Simulation summary

alpha-TeO2 (P41212), interstitial H by r2SCAN with HSE06 band edges (remark: a further charge may be stable; not checked against measurements) => max. stable charge state q 1 e, lower limit of the stable charge states -1 e
clean (111) facet of Cu, reaction Hf(MeCp)2Me(OMe) → Hf(MeCp)2(OMe)* + Me* (Hf(MeCp)2Me(OMe) = methoxo(methyl)bis(methylcyclopentadienyl)hafnium) at a full inhibitor layer of acetic acid (bound by AcOH → C2H3O2* + ½ H2; 6.7 per nm²), 1.48 nm² periodic slab, gas held at 10 Pa by transition-state theory on rev-vdW-DF2//r2SCAN+rVV10 (remark: not checked against measurements; a higher saddle may lie on the way; a lower path may exist; a product has no bond to the surface, and might desorb; an unconfirmed saddle; its electronic state is in doubt; the inhibitors move aside, over an unknown barrier; the product can fall back, so it assumes a further step that takes 1 s; with estimated vibrations) => log10 of the site-normalized net reaction rate in s⁻¹ at 150 °C, with competing channels neglected -31.0, log10 of the site-normalized net reaction rate in s⁻¹ at 250 °C, with competing channels neglected -26.1, log10 of the site-normalized net reaction rate in s⁻¹ at 350 °C, with competing channels neglected -24.2
OH/bixbyite-In2O3(111) (clean surface), molecular adsorption, coverage 0.56 nm⁻² by RPBE-D3//r2SCAN+rVV10 (remark: not checked against measurements) => E_ads (negative for stable adsorption) -1.54 eV
step BF* + H* → HF* + B* on the (111) facet of Mo by RPBE//rev-vdW-DF2 (remark: only an estimate, as no saddle converged) => reaction barrier referenced to the separately adsorbed reactants 1.47 eV
H interstitial in amorphous InGaZnO4 (cooling rate 3 K/ps), charge +1, H bonded to an O whose neighbours are In at 2.22 Å, In at 2.25 Å, Zn at 2.32 Å, next O at 1.93 Å from the H by r²SCAN (remark: a learned potential made the glass; this method's wavenumbers just missed their lab check) => harmonic ν(O-H) 3545 1/cm, O–H bond length 0.976 angstrom, Bader atomic charge of H 0.60 e
a-Al2O3 with an OH site density of 7.2 sites/nm², reaction SiPh(OMe)3 → SiPh(OMe)2* + OMe* (SiPh(OMe)3 = trimethoxy(phenyl)silane), cell footprint 2.22 nm² by r2SCAN+rVV10 (remark: a product has no bond to the surface, and might desorb; one patch of a glass that a learned potential made; the slab has a lower form) => length of the new Si-O bond in the product 1.64 angstrom, length of the new O-Al bond in the product 1.74 angstrom
Au (Fm-3m), Zr on Au's site at the top of the slip by 1/6[11-2] on (111) by r²SCAN (remark: not checked against measurements) => ΔE_seg (site adjacent to the fault plane, nearest position, negative = segregation favored) 0.048 eV, minimum segregation energy among sites near the fault, negative if attractive -0.003 eV, change in fault energy per 1% of sites, estimated for a dilute random solid solution 3.8 mJ/m²
the reaction CH2CH2I* → C2H4* + I* on Ir(111) by RPBE//rev-vdW-DF2 (remark: not checked against measurements) => reaction energy with each species adsorbed separately -1.31 eV
hexagonal TaN (No. 187), vacancies created by randomly removing N atoms, concentration 24% on the nitrogen sublattice, 11.8 per 100 sites overall, frozen ions, orientationally averaged by r2SCAN + Kubo-Greenwood on PBEsol geometries (remark: not checked against measurements; unreliable and perhaps mostly an artifact, as the method gives even the perfect crystal a sizable resistivity; the host has few or slow carriers, so it may be off severalfold) => residual electrical resistivity 550 uOhm cm, ρ_res/c (c = defect concentration) 47 μΩ cm per % of sites
non-polar Pbcn phase of ZrO2 with 6.25% of the cations replaced by In and 6.25% by Ta, unstressed, disorder represented by a single Zr28In2Ta2O64 quasirandom cell by r2SCAN+rVV10 => ECN(O) 2.8, average bond length lav of O 2.087 angstrom
dried a-SiO2 with strained, exposed Si atoms and 1.4 free OH groups per nm², C atom (bonded to 2 O and C) of intact adsorbed tBuCOOH, θ = 0.69 nm⁻² by r2SCAN ΔSCF on r2SCAN+rVV10 geometries (remark: its lab check passed, but had no case like this; one small patch, and a learned potential made the glass; the surface is metastable, as it has a lower form; at best metastable, as a reacted form is lower; less sure, as electrons probably drifted into a level that the hole pulls down) => BE(C 1s) relative to E_vac of the surface prior to adsorption (single-line experimental calibration) 295.65 eV
adsorbate-free m-HfO2(001), etch step *Hf + *OH + HBr(g) → *Hf-Br + H2O(g) (HBr turning OH into H2O; once the site has reacted with 1 HBr), simulation cell with a 1.06 nm² cross-section parallel to the surface by r2SCAN+rVV10 (remark: not checked against measurements; a higher saddle may lie on the way; a lower path may exist; the reference surface relaxed to a lower form; the saddle covers only a later part of the step; the saddle covers only part of the step; the surface is metastable, as it has a lower form) => reverse barrier from the adsorbed products 0.37 eV